With r2SCAN+rVV10, we obtain for an InP (110)/InAs (110) junction (remark: this method missed its lab check) a conduction band lineup (InP measured from InAs) of 0.65 eV. When the interface of InP with InAs is measured, the conduction band offset is 0.5 eV (InP's edge is the higher). Calculations on CuPd(110) on LaOBr(001) (matlockite structure) with r2SCAN+rVV10 (remark: this method failed a lab check: a work of adhesion's change between two substrates) yield an interfacial work of separation of 0.60 J/m^2, an effective work of adhesion min(W_sep, 2γ_metal) of 0.60 J/m^2 and an equilibrium wetting angle θ_eq of 134 degrees.